DFT results

At the LAK level, ordered Ta$_{1.5}$Nb$_{1.5}$S$_4$ (space group Pm) (remark: doubtful: it includes the strain energy of another functional's geometry) shows a formation energy referenced to the P63/m phases of Nb$_3$S$_4$ and Ta$_3$S$_4$ of -5.983 meV atom⁻¹.